DFT results

* Mn<sub>4</sub>ZnFe<sub>3</sub>O<sub>12</sub> (R-3): r2SCAN meta-GGA highest spin moment of any atom 4.640 μB
* Mn<sub>2</sub>K<sub>2</sub>CsF<sub>7</sub> (I4/mmm): r2SCAN meta-GGA highest spin moment of any atom 4.600 μB